According to HSE06 on r2SCAN geometries, a Ga atom (neighbours O at 1.80, 1.82, 1.84 and 1.93 Å; nearest metal In at 2.98 Å; 2.61 Å from the defect) at interstitial H (charge 0; as H on metal; nearest metals Zn at 1.8 Å, Ga at 2.1 Å, Ga at 2.4 Å, Ga at 2.6 Å and Ga at 3.3 Å) in amorphous InGaZnO4 (cooled at 3 K/ps) (remark: a learned potential made the glass; the structure isn't a minimum in HSE06; this form is never the stable one in HSE06) has an atomic s spin population ρs in the PAW sphere of -0.001 electrons, a p component of the local spin magnetization in the PAW sphere of -0.002 electrons and a d component of the site-projected spin magnetisation (PAW sphere) of 0.000 electrons.